First-principles data

- Ga2NP [P1]: r2SCAN0 calculated electronic band gap 1.97 eV
- GaN2Y [P3m1, trigonal], (11-20) surface, 5.3 Å film: r²SCAN calculated electronic band gap 1.38 eV
- AsCaCu [I4_1md, tetragonal], (110) surface, 5.8 Å film: LDA calculated electronic band gap 0.64 eV
- Ag4Cu, (001) film, about 9 Å thick ({111} on the underlying cubic axes), with Zn for the outermost Ag: PBEsol calculated electronic band gap 0.00 eV
- Ir2TiVY [F222, orthorhombic]: HSE06 calculated electronic band gap 0.00 eV
- Cu2Ga4NiSr [R-3m, rhombohedral]: HSE03 calculated electronic band gap 0.00 eV
- AuCa6Sb2 [P-62m, hexagonal], (10-10) surface, 7.1 Å film: HSE06 calculated electronic band gap 0.00 eV
- cesium tribromide [Pnma, orthorhombic]: HSE06 calculated electronic band gap 3.51 eV
- BeCN2 [I-42d, tetragonal]: HSEsol calculated electronic band gap 5.83 eV
- InS2Te [R-3m, rhombohedral], (11-20) surface, 3.8 Å film: LDA calculated electronic band gap 0.00 eV
- AuAsO4 [I-4]: HSE06 calculated electronic band gap 3.81 eV
- Ag4Ba2Ge3Sn [Amm2, orthorhombic]: HSE06 calculated electronic band gap 0.00 eV
- Mg2LaSnGe [I4mm], (100) surface, 6.6 Å film: LDA calculated electronic band gap 0.00 eV
- α-magnesium orthogermanate: HSE06 calculated electronic band gap 5.46 eV; vs experimental value: Mg2GeO4 (spinel, Fd-3m): optical gap = 5.1 eV (film, spectroscopic ellipsometry)
- Ge3Pd3RuSi [Pm, monoclinic]: HSE06 calculated electronic band gap 0.00 eV
- Pd3Sn [I4/mmm, tetragonal], (100) surface, 6.1 Å film: HSEsol calculated electronic band gap 0.00 eV
- AlHfIr2Sr [I-4m2, tetragonal], (100) surface, 17.0 Å film: HSE06 calculated electronic band gap 0.00 eV
- MoNb2V [Fm-3m, cubic], (110) surface, 8.9 Å film: HSE06 calculated electronic band gap 0.00 eV
- Al2NiRh [Fm-3m, cubic], (110) surface, 12.4 Å film: HSE06 calculated electronic band gap 0.00 eV
- Ag5Mg4Zn, (110) film, about 9 Å thick: HSE06 calculated electronic band gap 0.00 eV
- W2SeTe3 [Cm], sheet, 4 layers: HSE06 calculated electronic band gap 0.79 eV
- KYTe2 [R-3m], (10-10) surface, 10.2 Å film: LDA calculated electronic band gap 0.00 eV
- La2ZnPtO6 [R-3], (11-20) surface, 8.5 Å film: r²SCAN calculated electronic band gap 0.96 eV
- As2Na3SbSr3 [P-62m, hexagonal]: r²SCAN calculated electronic band gap 1.32 eV